At the HSE06 level, the (110) face of TaMn2Si [No. 225] (8.2 Å thick film) (remark: doubtful) shows a work function φ of 4.6 eV.

According to HSE12s, the (110) face of Y4Au3Zn [No. 123] (10.1 Å thick film) has a work function φ of 3.4 eV.

According to PBEsol, a slab cut parallel to the (100) plane of PdCuGa (ca. 8 Å thick, outermost copper exchanged for lithium) has a work function φ of 3.7 eV.

According to PBEsol, the (110) face of NbW2Mo [No. 225] (11.2 Å thick film) has a work function φ of 4.7 eV.